Computed values

According to TASK, Cu_Ga with added H near the a-SiO2/a-InGaZnO4 interface (a-InGaZnO4 side of interface 1, d = 2.8 Å) (remark: one site in one model; a metastable level in HSE06; the glass itself may hold the carrier; not checked against measurements) has an ε(+1/0) − E_VBM, a-InGaZnO4 of 0.28 eV.